Relaxed structures from a DFT study of interstitial Mg at the threading edge (a-type) dislocation in AlN (P63mc)

They can include metastable forms and reference structures, such as a clean host or a free molecule. Learned potentials proposed many of the starting structures, and made any amorphous part.

The defect in the dipole's cell (Al340MgN340, charge -3, net moment 1 μB), relaxed in r2SCAN:
681
Lattice="26.4386 0 -0.0002 1.6211 26.9622 -0.0001 0 0 9.9566" pbc="T T T"
N 8.989 9.044 1.822
N 22.199 16.268 1.835
N 25.116 16.38 1.834
N 20.788 19.032 1.81
N 23.634 18.965 1.799
N 26.455 19.289 1.834
N 19.804 21.941 1.841
N 27.651 22.084 1.841
N 22.185 0.127 1.884
N 18.898 0.163 1.891
N 25.522 0.278 1.887
N 2.401 0.449 1.886
N 15.565 0.369 1.89
N 5.705 0.614 1.891
N 12.251 0.576 1.893
N 8.976 0.678 1.894
N 20.564 2.799 1.888
N 23.801 2.818 1.888
N 0.648 2.945 1.89
N 17.319 2.883 1.893
N 3.963 3.116 1.893
N 14.012 3.072 1.895
N 7.317 3.315 1.897
N 10.66 3.299 1.898
N 19.01 5.502 1.89
N 22.183 5.467 1.888
N 25.37 5.515 1.889
N 2.163 5.648 1.895
N 15.806 5.619 1.897
N 12.52 5.841 1.906
N 5.463 5.863 1.904
N 8.986 6.241 1.933
N 20.661 8.178 1.882
N 23.721 8.178 1.881
N 17.621 8.266 1.884
N 26.774 8.268 1.881
N 14.631 8.441 1.882
N 3.341 8.451 1.878
N 6.217 8.738 1.856
N 11.759 8.726 1.859
N 19.216 10.944 1.876
N 22.194 10.883 1.871
N 25.178 10.935 1.87
N 1.692 11.099 1.872
N 16.273 11.109 1.879
N 4.598 11.348 1.87
N 13.375 11.349 1.875
N 7.493 11.597 1.858
N 10.485 11.596 1.861
N 20.722 13.616 1.863
N 23.673 13.604 1.856
N 17.796 13.778 1.872
N 26.606 13.751 1.861
N 3.075 13.99 1.868
N 14.895 14.01 1.878
N 5.999 14.207 1.868
N 11.975 14.214 1.873
N 8.988 14.282 1.87
N 19.291 16.422 1.858
N 1.568 16.641 1.857
N 16.401 16.683 1.876
N 4.502 16.848 1.866
N 13.469 16.868 1.877
N 7.485 16.956 1.873
N 10.488 16.962 1.876
N 17.956 19.349 1.872
N 2.954 19.491 1.855
N 15.014 19.528 1.877
N 5.953 19.616 1.871
N 12.016 19.634 1.879
N 8.985 19.664 1.877
N 24.65 21.914 1.875
N 16.743 22.142 1.872
N 4.302 22.23 1.869
N 7.42 22.318 1.879
N 10.539 22.334 1.883
N 13.65 22.273 1.881
N 22.14 24.362 1.889
N 18.701 24.637 1.887
N 25.613 24.579 1.874
N 2.493 24.755 1.874
N 15.407 24.841 1.887
N 5.752 24.905 1.882
N 8.973 24.984 1.887
N 12.179 24.964 1.888
Al 22.201 18.043 2.435
Al 1.524 18.447 2.45
Al 26.188 21.078 2.44
Al 20.334 23.645 2.446
Al 24.006 23.553 2.445
Al 27.316 23.83 2.435
Al 22.181 1.925 2.464
Al 18.933 1.963 2.467
Al 25.466 2.054 2.469
Al 2.334 2.226 2.471
Al 15.634 2.154 2.471
Al 5.665 2.407 2.472
Al 12.304 2.37 2.473
Al 8.985 2.484 2.473
Al 20.59 4.592 2.472
Al 23.783 4.61 2.472
Al 0.572 4.727 2.475
Al 17.388 4.676 2.475
Al 3.847 4.894 2.479
Al 14.127 4.855 2.48
Al 7.212 5.098 2.499
Al 10.774 5.081 2.501
Al 19.114 7.297 2.479
Al 22.191 7.262 2.476
Al 25.275 7.309 2.477
Al 1.906 7.434 2.481
Al 16.061 7.411 2.483
Al 4.907 7.621 2.485
Al 13.066 7.603 2.487
Al 7.73 7.921 2.493
Al 10.239 7.912 2.493
Al 20.69 9.974 2.476
Al 23.701 9.974 2.474
Al 17.698 10.064 2.48
Al 26.701 10.066 2.476
Al 3.223 10.247 2.477
Al 14.747 10.241 2.481
Al 6.124 10.51 2.476
Al 11.848 10.501 2.478
Al 8.987 10.741 2.476
Al 19.223 12.738 2.474
Al 22.197 12.674 2.469
Al 25.175 12.729 2.468
Al 1.681 12.898 2.471
Al 16.286 12.909 2.478
Al 4.593 13.137 2.474
Al 13.379 13.14 2.479
Al 7.507 13.348 2.479
Al 10.467 13.347 2.481
Al 20.718 15.402 2.465
Al 23.684 15.392 2.456
Al 26.616 15.547 2.461
Al 17.791 15.575 2.474
Al 3.08 15.789 2.467
Al 14.89 15.809 2.479
Al 6.012 15.983 2.475
Al 11.959 15.99 2.481
Al 8.986 16.053 2.48
Al 19.321 18.214 2.463
Al 25.108 18.164 2.451
Al 16.447 18.486 2.478
Al 4.47 18.637 2.466
Al 7.473 18.738 2.474
Al 10.493 18.744 2.478
Al 13.494 18.656 2.478
Al 23.433 20.721 2.482
Al 18.224 21.136 2.466
Al 2.776 21.274 2.45
Al 15.17 21.315 2.47
Al 5.872 21.4 2.465
Al 8.979 21.45 2.471
Al 12.081 21.42 2.472
Al 17.007 23.908 2.459
Al 4.148 24.003 2.456
Al 7.373 24.103 2.465
Al 10.569 24.121 2.469
Al 13.768 24.056 2.466
Al 22.165 26.185 2.453
Al 25.507 26.334 2.457
Al 18.814 26.409 2.463
Al 2.393 26.522 2.461
Al 15.492 26.624 2.466
Al 5.699 26.687 2.465
Al 8.969 26.777 2.468
Al 12.216 26.756 2.469
Al 21.084 20.773 2.557
N 7.7 7.832 4.344
N 10.271 7.824 4.345
N 8.988 10.71 4.332
N 23.692 15.349 4.334
N 20.707 15.365 4.344
N 26.632 15.517 4.344
N 22.214 17.998 4.292
N 19.279 18.148 4.339
N 25.099 18.137 4.312
N 1.543 18.414 4.335
N 26.183 21.051 4.342
N 18.928 1.994 4.38
N 22.184 1.957 4.377
N 25.469 2.086 4.377
N 15.626 2.188 4.382
N 2.34 2.261 4.38
N 5.672 2.438 4.386
N 12.296 2.402 4.388
N 8.984 2.509 4.388
N 20.59 4.609 4.377
N 23.784 4.629 4.376
N 0.571 4.748 4.378
N 17.388 4.694 4.381
N 3.846 4.918 4.384
N 14.128 4.878 4.386
N 7.23 5.132 4.393
N 10.753 5.117 4.394
N 19.117 7.294 4.372
N 22.191 7.262 4.37
N 25.272 7.309 4.369
N 1.894 7.427 4.368
N 16.073 7.401 4.372
N 4.877 7.597 4.363
N 13.096 7.578 4.366
N 17.69 10.045 4.368
N 20.686 9.957 4.365
N 23.703 9.958 4.363
N 26.708 10.048 4.363
N 3.23 10.225 4.364
N 14.739 10.216 4.369
N 6.13 10.479 4.355
N 11.844 10.471 4.359
N 22.195 12.646 4.354
N 19.209 12.71 4.361
N 25.187 12.7 4.353
N 1.7 12.871 4.358
N 16.264 12.878 4.367
N 4.612 13.109 4.359
N 13.361 13.114 4.366
N 7.517 13.324 4.353
N 10.458 13.324 4.355
N 17.761 15.533 4.36
N 3.102 15.76 4.354
N 14.87 15.783 4.368
N 6.027 15.963 4.358
N 8.987 16.037 4.361
N 11.947 15.97 4.365
N 16.43 18.463 4.367
N 4.484 18.621 4.357
N 13.483 18.641 4.369
N 7.48 18.728 4.364
N 10.491 18.734 4.368
N 20.993 20.668 4.388
N 18.181 21.141 4.368
N 2.784 21.273 4.354
N 15.151 21.314 4.375
N 5.879 21.403 4.367
N 12.075 21.421 4.374
N 8.981 21.452 4.372
N 23.935 23.602 4.369
N 20.312 23.697 4.372
N 16.99 23.939 4.378
N 27.326 23.865 4.355
N 4.158 24.027 4.368
N 7.38 24.12 4.374
N 10.569 24.135 4.377
N 13.76 24.074 4.378
N 22.159 26.229 4.377
N 25.505 26.366 4.371
N 18.803 26.451 4.378
N 2.402 26.562 4.372
N 5.708 26.718 4.377
N 15.481 26.658 4.381
N 8.973 26.8 4.38
N 12.212 26.78 4.381
Al 22.189 0.125 4.946
Al 18.91 0.165 4.946
Al 12.537 5.845 4.941
Al 5.444 5.869 4.94
Al 8.984 6.294 4.861
Al 8.988 8.987 4.945
Al 22.214 16.29 4.945
Al 25.101 16.409 4.949
Al 1.56 16.64 4.948
Al 20.823 19.003 4.948
Al 23.583 19.128 4.935
Al 26.409 19.28 4.928
Al 22.157 24.343 4.927
Al 25.568 24.529 4.949
Al 18.73 24.638 4.946
Al 2.464 24.76 4.949
Al 25.502 0.277 4.951
Al 15.576 0.382 4.955
Al 2.388 0.465 4.956
Al 5.699 0.63 4.957
Al 12.256 0.591 4.958
Al 8.977 0.691 4.958
Al 20.568 2.803 4.955
Al 23.8 2.826 4.954
Al 17.326 2.893 4.955
Al 0.638 2.958 4.956
Al 3.955 3.135 4.957
Al 14.019 3.088 4.957
Al 7.315 3.335 4.952
Al 10.662 3.319 4.952
Al 19.018 5.504 4.959
Al 22.185 5.471 4.958
Al 25.364 5.523 4.957
Al 15.821 5.623 4.956
Al 2.147 5.656 4.955
Al 20.665 8.176 4.963
Al 23.72 8.178 4.962
Al 17.628 8.258 4.966
Al 26.768 8.266 4.962
Al 3.33 8.44 4.965
Al 14.64 8.425 4.967
Al 6.218 8.705 4.957
Al 11.756 8.691 4.959
Al 19.215 10.937 4.966
Al 22.196 10.88 4.963
Al 25.181 10.933 4.961
Al 1.696 11.092 4.962
Al 16.268 11.094 4.968
Al 4.605 11.331 4.963
Al 13.366 11.329 4.967
Al 7.501 11.572 4.964
Al 10.474 11.57 4.965
Al 20.723 13.615 4.961
Al 23.678 13.606 4.956
Al 17.789 13.763 4.966
Al 26.61 13.754 4.956
Al 3.082 13.981 4.958
Al 14.886 13.994 4.966
Al 6.006 14.193 4.963
Al 11.964 14.197 4.968
Al 8.986 14.27 4.966
Al 19.293 16.408 4.959
Al 16.405 16.67 4.962
Al 4.498 16.839 4.959
Al 7.482 16.948 4.965
Al 13.466 16.855 4.968
Al 10.485 16.953 4.968
Al 18.002 19.341 4.951
Al 2.922 19.484 4.953
Al 15.03 19.518 4.967
Al 5.938 19.612 4.962
Al 12.02 19.628 4.969
Al 8.98 19.661 4.966
Al 24.39 21.711 4.977
Al 19.889 21.897 4.968
Al 16.764 22.141 4.965
Al 27.575 22.072 4.957
Al 4.27 22.229 4.957
Al 7.408 22.321 4.962
Al 10.539 22.336 4.965
Al 13.658 22.274 4.966
Al 5.738 24.915 4.956
Al 15.421 24.853 4.958
Al 8.97 24.994 4.959
Al 12.183 24.973 4.96
N 6.217 8.738 6.834
N 11.759 8.725 6.837
N 8.989 9.044 6.801
N 22.194 10.881 6.849
N 25.178 10.935 6.848
N 4.598 11.348 6.848
N 7.493 11.598 6.837
N 10.485 11.596 6.839
N 20.719 13.609 6.84
N 23.673 13.6 6.834
N 26.604 13.757 6.84
N 3.074 13.992 6.846
N 5.998 14.208 6.846
N 8.988 14.283 6.848
N 22.192 16.248 6.812
N 19.289 16.417 6.84
N 25.106 16.393 6.821
N 1.565 16.646 6.833
N 4.5 16.849 6.845
N 20.804 18.983 6.808
N 23.561 19.012 6.765
N 17.974 19.347 6.844
N 26.431 19.285 6.796
N 2.937 19.489 6.837
N 5.946 19.615 6.85
N 24.486 21.929 6.823
N 27.592 22.073 6.835
N 25.623 24.592 6.848
N 22.183 0.126 6.865
N 18.898 0.16 6.864
N 25.523 0.282 6.862
N 2.4 0.447 6.865
N 15.567 0.365 6.868
N 5.704 0.613 6.869
N 12.252 0.574 6.871
N 8.977 0.677 6.873
N 20.563 2.799 6.866
N 23.8 2.818 6.867
N 0.649 2.946 6.868
N 17.319 2.882 6.87
N 3.963 3.115 6.871
N 14.013 3.07 6.873
N 7.317 3.314 6.875
N 10.66 3.298 6.876
N 19.009 5.501 6.869
N 22.183 5.467 6.866
N 25.37 5.515 6.868
N 2.163 5.648 6.873
N 15.806 5.618 6.875
N 12.52 5.84 6.884
N 5.463 5.863 6.883
N 8.986 6.241 6.911
N 20.661 8.177 6.86
N 23.721 8.178 6.859
N 17.62 8.265 6.862
N 26.774 8.268 6.859
N 14.631 8.44 6.86
N 3.341 8.451 6.856
N 19.215 10.942 6.854
N 1.692 11.101 6.851
N 16.272 11.109 6.858
N 13.375 11.349 6.853
N 17.795 13.776 6.852
N 14.895 14.011 6.856
N 11.975 14.214 6.852
N 16.403 16.684 6.854
N 13.47 16.869 6.856
N 7.484 16.956 6.851
N 10.488 16.962 6.855
N 15.021 19.529 6.855
N 12.018 19.634 6.858
N 8.984 19.664 6.856
N 19.926 21.917 6.863
N 16.78 22.135 6.863
N 4.282 22.224 6.85
N 7.415 22.316 6.858
N 10.54 22.333 6.862
N 13.66 22.271 6.863
N 22.121 24.356 6.851
N 18.71 24.622 6.862
N 2.487 24.75 6.854
N 15.412 24.837 6.866
N 5.749 24.901 6.861
N 8.972 24.983 6.866
N 12.18 24.962 6.867
Al 22.18 1.925 7.444
Al 18.932 1.961 7.444
Al 25.468 2.055 7.447
Al 2.334 2.225 7.449
Al 15.635 2.152 7.449
Al 22.197 12.672 7.446
Al 25.176 12.729 7.445
Al 1.679 12.902 7.448
Al 20.715 15.393 7.443
Al 23.684 15.388 7.43
Al 26.608 15.56 7.435
Al 3.076 15.792 7.444
Al 22.241 18.021 7.413
Al 25.033 18.222 7.391
Al 1.493 18.453 7.432
Al 16.456 18.489 7.45
Al 4.459 18.639 7.445
Al 21.189 20.653 7.44
Al 18.276 21.123 7.45
Al 26.03 21.059 7.397
Al 2.733 21.271 7.434
Al 15.188 21.313 7.45
Al 5.86 21.4 7.443
Al 8.977 21.449 7.449
Al 23.986 23.581 7.413
Al 20.346 23.664 7.44
Al 27.301 23.823 7.424
Al 17.013 23.907 7.442
Al 4.142 23.999 7.435
Al 7.371 24.101 7.444
Al 10.569 24.121 7.447
Al 13.77 24.056 7.446
Al 22.162 26.185 7.432
Al 25.511 26.34 7.441
Al 18.816 26.403 7.439
Al 2.39 26.519 7.439
Al 15.494 26.621 7.445
Al 5.697 26.685 7.443
Al 8.969 26.776 7.447
Al 12.216 26.755 7.447
Al 5.665 2.406 7.451
Al 12.305 2.369 7.451
Al 8.985 2.483 7.452
Al 20.589 4.592 7.451
Al 23.783 4.61 7.451
Al 0.573 4.727 7.453
Al 17.387 4.675 7.453
Al 3.847 4.893 7.457
Al 14.127 4.854 7.458
Al 7.212 5.098 7.477
Al 10.774 5.08 7.48
Al 19.113 7.296 7.457
Al 22.191 7.262 7.455
Al 25.275 7.309 7.455
Al 1.906 7.434 7.46
Al 16.06 7.41 7.461
Al 4.907 7.621 7.463
Al 13.066 7.602 7.465
Al 7.73 7.921 7.471
Al 10.239 7.912 7.471
Al 20.69 9.973 7.454
Al 23.701 9.973 7.452
Al 17.697 10.063 7.458
Al 26.701 10.066 7.454
Al 3.222 10.248 7.455
Al 14.747 10.24 7.459
Al 6.124 10.51 7.454
Al 11.848 10.501 7.456
Al 8.987 10.741 7.454
Al 19.221 12.734 7.453
Al 16.285 12.909 7.457
Al 4.592 13.138 7.452
Al 13.379 13.141 7.457
Al 7.506 13.348 7.458
Al 10.467 13.348 7.46
Al 17.789 15.573 7.454
Al 14.891 15.811 7.456
Al 6.01 15.984 7.454
Al 11.959 15.991 7.459
Al 8.985 16.054 7.458
Al 19.319 18.201 7.454
Al 7.469 18.739 7.452
Al 10.494 18.745 7.456
Al 13.499 18.658 7.456
Al 12.086 21.42 7.451
N 21.228 20.737 9.237
N 19.116 7.295 9.35
N 22.191 7.262 9.348
N 25.273 7.309 9.347
N 1.894 7.427 9.346
N 16.072 7.402 9.35
N 4.878 7.597 9.341
N 13.096 7.578 9.344
N 7.7 7.832 9.322
N 10.271 7.824 9.323
N 17.69 10.045 9.347
N 20.686 9.957 9.343
N 23.703 9.957 9.341
N 26.709 10.046 9.341
N 3.232 10.223 9.342
N 14.74 10.218 9.347
N 6.131 10.479 9.333
N 11.844 10.471 9.337
N 8.988 10.71 9.31
N 22.194 12.644 9.332
N 19.207 12.71 9.339
N 25.189 12.696 9.331
N 1.703 12.867 9.335
N 16.267 12.883 9.346
N 4.614 13.108 9.337
N 13.362 13.114 9.344
N 7.518 13.324 9.331
N 10.459 13.324 9.334
N 23.692 15.339 9.312
N 20.702 15.362 9.323
N 17.771 15.548 9.34
N 26.642 15.507 9.32
N 3.107 15.756 9.332
N 14.872 15.783 9.345
N 6.028 15.963 9.336
N 8.988 16.037 9.34
N 11.948 15.971 9.343
N 22.22 17.971 9.287
N 25.116 18.113 9.276
N 19.318 18.187 9.325
N 1.547 18.403 9.319
N 16.442 18.463 9.341
N 4.486 18.62 9.334
N 13.489 18.641 9.347
N 7.481 18.729 9.342
N 10.493 18.734 9.346
N 26.199 20.994 9.259
N 18.257 21.124 9.345
N 2.783 21.272 9.333
N 5.879 21.403 9.344
N 8.983 21.452 9.35
N 23.895 23.77 9.308
N 27.31 23.865 9.342
N 4.156 24.027 9.347
N 18.922 2.004 9.357
N 22.184 1.966 9.355
N 25.473 2.093 9.355
N 15.625 2.187 9.36
N 2.34 2.26 9.358
N 5.673 2.438 9.364
N 12.296 2.4 9.366
N 8.985 2.509 9.366
N 20.589 4.611 9.355
N 23.785 4.631 9.355
N 0.573 4.75 9.356
N 17.386 4.697 9.358
N 3.846 4.918 9.362
N 14.127 4.878 9.364
N 7.23 5.131 9.371
N 10.754 5.116 9.372
N 15.177 21.31 9.351
N 12.084 21.42 9.352
N 20.335 23.715 9.358
N 17.003 23.933 9.356
N 7.38 24.12 9.352
N 10.571 24.135 9.355
N 13.765 24.071 9.357
N 22.14 26.269 9.353
N 18.802 26.45 9.354
N 25.515 26.393 9.352
N 2.402 26.561 9.351
N 5.708 26.718 9.355
N 15.484 26.654 9.359
N 8.973 26.8 9.358
N 12.213 26.779 9.36
Al 8.984 6.294 9.839
Mg 24.301 21.754 9.757
Al 22.187 0.133 9.919
Al 18.902 0.178 9.927
Al 25.507 0.285 9.931
Al 15.577 0.382 9.934
Al 2.388 0.464 9.933
Al 5.699 0.629 9.935
Al 12.258 0.589 9.936
Al 8.977 0.69 9.936
Al 20.567 2.805 9.932
Al 23.801 2.828 9.931
Al 17.323 2.897 9.934
Al 0.641 2.961 9.935
Al 3.955 3.135 9.935
Al 14.019 3.088 9.935
Al 7.315 3.335 9.93
Al 10.662 3.319 9.93
Al 19.017 5.505 9.937
Al 22.185 5.472 9.936
Al 25.364 5.523 9.935
Al 15.82 5.625 9.935
Al 2.148 5.657 9.934
Al 12.536 5.845 9.919
Al 5.444 5.869 9.918
Al 20.664 8.176 9.941
Al 23.72 8.177 9.94
Al 17.627 8.259 9.944
Al 26.769 8.265 9.941
Al 3.331 8.44 9.943
Al 14.64 8.426 9.946
Al 6.218 8.704 9.936
Al 11.756 8.691 9.937
Al 8.988 8.986 9.923
Al 19.214 10.937 9.944
Al 22.195 10.879 9.941
Al 25.182 10.93 9.94
Al 1.697 11.09 9.94
Al 16.269 11.097 9.946
Al 4.605 11.33 9.941
Al 13.366 11.329 9.945
Al 7.501 11.572 9.942
Al 10.474 11.57 9.943
Al 20.721 13.612 9.94
Al 23.679 13.599 9.934
Al 26.613 13.747 9.933
Al 17.793 13.771 9.943
Al 3.083 13.978 9.936
Al 14.886 13.994 9.945
Al 6.007 14.193 9.941
Al 11.964 14.197 9.946
Al 8.986 14.27 9.944
Al 22.21 16.266 9.926
Al 19.306 16.43 9.938
Al 25.112 16.386 9.913
Al 1.565 16.633 9.924
Al 16.407 16.671 9.942
Al 4.499 16.84 9.936
Al 7.483 16.949 9.943
Al 13.468 16.855 9.947
Al 10.486 16.953 9.946
Al 23.616 19.019 9.885
Al 20.879 19.068 9.91
Al 18.007 19.335 9.941
Al 26.412 19.281 9.895
Al 2.921 19.484 9.924
Al 15.038 19.516 9.946
Al 5.938 19.612 9.938
Al 12.024 19.627 9.947
Al 8.982 19.661 9.944
Al 19.991 21.89 9.91
Al 27.545 22.05 9.898
Al 16.806 22.129 9.937
Al 4.268 22.228 9.93
Al 7.409 22.321 9.938
Al 10.543 22.335 9.942
Al 13.673 22.27 9.942
Al 22.172 24.395 9.913
Al 18.738 24.635 9.935
Al 25.544 24.554 9.916
Al 2.457 24.756 9.925
Al 15.428 24.847 9.937
Al 5.737 24.915 9.933
Al 8.97 24.993 9.937
Al 12.186 24.971 9.939
